DFT results

Crystal  Symmetry  Theory  Remark  Result  expt.
ZnCuTe₂  P4/mmm, tetragonal  GGA-PBEsol  -  crystallographic density D_x 7.553 g cm⁻³; mean nearest-neighbor separation 2.763 Å; unit cell dimension a 3.907 Å; c lattice constant 5.533 Å; mean bond length between the Cu site and its 6 nearest neighbours 2.764 Å  -
Ca₂FeCoO₆  Fm3̄m, cubic  LDA  -  crystallographic density D_x 4.889 g cm⁻³; mean nearest-neighbor separation 1.986 Å; unit cell dimension a 7.339 Å; mean bond length between the Ca site and its 12 nearest neighbours 2.595 Å  -
PtTe₂  P3̄m1, trigonal  PBE+D3(BJ)  -  crystallographic density D_x 10.36 g cm⁻³; mean nearest-neighbor separation 2.705 Å; unit cell dimension a 4.051 Å; c lattice constant 5.078 Å; mean bond length between the Pt site and its 6 nearest neighbours 2.705 Å  density 10.16 g/cm³ (moncheite), a = 4.018, c = 5.212 Å (CdI2 type)
Ba  I4/mmm, tetragonal  GGA-PBEsol  -  crystallographic density D_x 3.893 g cm⁻³; mean nearest-neighbor separation 4.237 Å; unit cell dimension a 4.906 Å; c lattice constant 4.867 Å; closest interatomic contact involving barium 4.237 Å  Ba (Im-3m): density 3.62 g/cm³ (298 K)
NaThCuS₃  Cmcm, orthorhombic  r²SCAN  -  crystallographic density D_x 5.056 g cm⁻³; mean nearest-neighbor separation 2.512 Å; unit cell dimension a 4.024 Å; cell length b 12.77 Å; c lattice constant 10.61 Å; mean bond length between the Na site and its 6 nearest neighbours 3.055 Å  -
Sr2ZrTiO6  Pmm2  GGA-PBE  -  crystallographic density D_x 4.999 g cm⁻³; mean nearest-neighbor separation 2.094 Å; unit cell dimension a 4.060 Å; cell length b 8.034 Å; c lattice constant 4.179 Å; mean bond length between the Zr site and its 6 nearest neighbours 2.080 Å  -
K₂TaSbO₆  P4/mmm, tetragonal  r²SCAN  -  crystallographic density D_x 6.302 g cm⁻³; mean nearest-neighbor separation 2.149 Å; unit cell dimension a 3.981 Å; c lattice constant 7.928 Å; mean bond length between the Sb site and its 6 nearest neighbours 1.986 Å  -
NaAgSe  I4/mmm, tetragonal  r²SCAN  -  crystallographic density D_x 3.715 g cm⁻³; mean nearest-neighbor separation 2.595 Å; unit cell dimension a 11.47 Å; c lattice constant 5.699 Å; mean bond length between the Se site and its 2 nearest neighbours 2.459 Å  -
SnWO₅  C2, monoclinic  r²SCAN  -  crystallographic density D_x 7.607 g cm⁻³; mean nearest-neighbor separation 1.902 Å; unit cell dimension a 12.73 Å; cell length b 4.845 Å; c lattice constant 5.564 Å; β angle of the conventional unit cell 103.3 °  -
LiAgMgTe₂  C2/m, monoclinic  GGA-PBEsol  -  crystallographic density D_x 4.721 g cm⁻³; mean nearest-neighbor separation 2.865 Å; unit cell dimension a 8.302 Å; cell length b 7.854 Å; c lattice constant 5.828 Å; β angle of the conventional unit cell 133.1 °  -
TiMo2  P-3m1  GGA-PBE  -  crystallographic density D_x 8.375 g cm⁻³; mean nearest-neighbor separation 2.706 Å; unit cell dimension a 4.429 Å; c lattice constant 2.798 Å; mean bond length between the Ti site and its 8 nearest neighbours 2.754 Å  -
RuCo  R-3m  GGA-PBE  not the ground state  crystallographic density D_x 10.72 g cm⁻³; mean nearest-neighbor separation 2.581 Å; unit cell dimension a 2.614 Å; c lattice constant 12.56 Å; mean bond length between the Ru site and its 12 nearest neighbours 2.598 Å  -
RuSi  P4/nmm, tetragonal  GGA-PBE  -  crystallographic density D_x 7.997 g cm⁻³; mean nearest-neighbor separation 2.414 Å; unit cell dimension a 3.105 Å; c lattice constant 5.562 Å; closest interatomic contact involving ruthenium 2.414 Å  RuSi (cubic): density 8.3 g/cm³ (from unit cell size, the other of two cubic modifications, X-ray powder diffraction)
KCu₇O₄  C2/m, monoclinic  GGA-PBE  -  crystallographic density D_x 5.005 g cm⁻³; mean nearest-neighbor separation 1.924 Å; unit cell dimension a 6.478 Å; cell length b 6.181 Å; c lattice constant 9.163 Å; mean bond length between the K site and its 2 nearest neighbours 2.569 Å  -
Cu3ZnSSe3  Pm  GGA-PBE  -  crystallographic density D_x 5.252 g cm⁻³; mean nearest-neighbor separation 2.338 Å; unit cell dimension a 6.519 Å; cell length b 3.843 Å; c lattice constant 6.626 Å; β angle of the conventional unit cell 90.02 °  -
Mg₂HfSnO₆  P4/mmm, tetragonal  GGA-PBEsol  -  crystallographic density D_x 5.679 g cm⁻³; mean nearest-neighbor separation 2.161 Å; unit cell dimension a 4.024 Å; c lattice constant 7.980 Å; mean bond length between the Mg site and its 12 nearest neighbours 2.837 Å  -